{"formula": "IGZO", "sg": "R3m", "case": "Pb incorporated on the In sublattice (PbIn), modeled as ordered, q = +1 defects at 1E20/cm³, no phonon scattering by electrons or holes", "xc": "r²SCAN + T-matrix and Boltzmann transport", "remark": "this method missed its lab check on dopants that give free carriers; the defect's scattering is probably a little low; the real, disordered material conducts heat much less well", "mean phonon-defect scattering rate at 0.5 THz (force-constant perturbation only) [ns⁻¹]": 0.0037, "mean phonon-defect scattering rate at 1 THz (force-constant perturbation only) [ns⁻¹]": 0.048, "mean phonon-defect scattering rate at 1.5 THz (force-constant perturbation only) [ns⁻¹]": 0.22, "mean phonon-defect scattering rate at 2 THz (force-constant perturbation only) [ns⁻¹]": 0.59, "mean phonon-defect scattering rate at 3 THz (force-constant perturbation only) [ns⁻¹]": 22, "mean phonon-defect scattering rate at 4 THz (force-constant perturbation only) [ns⁻¹]": 14}
{"formula": "magnesium monoxide", "case": "Na interstitial defect (Na_i), defect charge +1, concentration 1e20 cm⁻³, carrier-phonon scattering not included", "xc": "PBEsol (partly with r²SCAN force constants) + T-matrix and Boltzmann transport", "remark": "the same calculation in r2SCAN missed its lab check on dopants that give free carriers; the defect's scattering is probably a little low", "mean phonon-defect scattering rate at 2 THz (force-constant perturbation only) [ns⁻¹]": 1300, "mean phonon-defect scattering rate at 3 THz (force-constant perturbation only) [ns⁻¹]": 390, "mean phonon-defect scattering rate at 4 THz (force-constant perturbation only) [ns⁻¹]": 450, "mean phonon-defect scattering rate at 6 THz (force-constant perturbation only) [ns⁻¹]": 300, "mean phonon-defect scattering rate at 8 THz (force-constant perturbation only) [ns⁻¹]": 170, "mean phonon-defect scattering rate at 12 THz (force-constant perturbation only) [ns⁻¹]": 300}
{"formula": "zinc-blende carborundum", "case": "F incorporated on the C sublattice (FC), charge state +2, 1 unpaired electron, free-carrier scattering neglected, defect concentration 1 × 10²⁰ cm⁻³", "xc": "r²SCAN + T-matrix and Boltzmann transport", "remark": "this method missed its lab check on dopants that give free carriers; the defect's scattering is probably a little low; leaves out scattering by the defect's spin or reorientation; rough, as an atom is too loosely held to be harmonic", "mean phonon-defect scattering rate at 2 THz (force-constant perturbation only) [ns⁻¹]": 7.8, "mean phonon-defect scattering rate at 3 THz (force-constant perturbation only) [ns⁻¹]": 780, "mean phonon-defect scattering rate at 4 THz (force-constant perturbation only) [ns⁻¹]": 67, "mean phonon-defect scattering rate at 6 THz (force-constant perturbation only) [ns⁻¹]": 73, "mean phonon-defect scattering rate at 8 THz (force-constant perturbation only) [ns⁻¹]": 160, "mean phonon-defect scattering rate at 12 THz (force-constant perturbation only) [ns⁻¹]": 86}
{"formula": "zinc monoxide", "case": "Cu incorporated on the Zn sublattice (CuZn), defect charge +1, spin moment 2 μ_B, concentration 1·10²⁰ cm⁻³, neglecting scattering by free electrons and holes", "xc": "r²SCAN + T-matrix and Boltzmann transport", "remark": "this method missed its lab check on dopants that give free carriers; the defect's scattering is probably a little low; leaves out scattering by the defect's spin or reorientation; the change in the bonds probably reaches beyond the atoms calculated; sensitive to a small gap between the defect's levels", "mean phonon-defect scattering rate at 1.5 THz (force-constant perturbation only) [ns⁻¹]": 3.0, "mean phonon-defect scattering rate at 2 THz (force-constant perturbation only) [ns⁻¹]": 11, "mean phonon-defect scattering rate at 3 THz (force-constant perturbation only) [ns⁻¹]": 26, "mean phonon-defect scattering rate at 4 THz (force-constant perturbation only) [ns⁻¹]": 20}
{"formula": "zinc-blende GaP", "sg": "F-43m", "case": "Ru on Ga's site, charge +1, no free-carrier scattering, 1e20 defects/cm³", "xc": "r²SCAN + T-matrix and Boltzmann transport", "remark": "this method missed its lab check on dopants that give free carriers; the defect's scattering is probably a little low", "mean phonon-defect scattering rate at 0.5 THz (force-constant perturbation only) [ns⁻¹]": 0.0014, "mean phonon-defect scattering rate at 1 THz (force-constant perturbation only) [ns⁻¹]": 0.022, "mean phonon-defect scattering rate at 1.5 THz (force-constant perturbation only) [ns⁻¹]": 0.18, "mean phonon-defect scattering rate at 2 THz (force-constant perturbation only) [ns⁻¹]": 1.3, "mean phonon-defect scattering rate at 3 THz (force-constant perturbation only) [ns⁻¹]": 17}
{"formula": "c-boron nitride", "case": "Cr interstitial defect (Cr_i), defect conc. 1E20/cm³, charge 0", "xc": "r²SCAN + T-matrix and Boltzmann transport", "remark": "this method missed its lab check; rough, as an atom is too loosely held to be harmonic", "mean phonon-defect scattering rate at 3 THz (force-constant perturbation only) [ns⁻¹]": 150, "mean phonon-defect scattering rate at 4 THz (force-constant perturbation only) [ns⁻¹]": 62, "mean phonon-defect scattering rate at 6 THz (force-constant perturbation only) [ns⁻¹]": 72, "mean phonon-defect scattering rate at 8 THz (force-constant perturbation only) [ns⁻¹]": 250, "mean phonon-defect scattering rate at 12 THz (force-constant perturbation only) [ns⁻¹]": 230, "mean phonon-defect scattering rate at 16 THz (force-constant perturbation only) [ns⁻¹]": 230}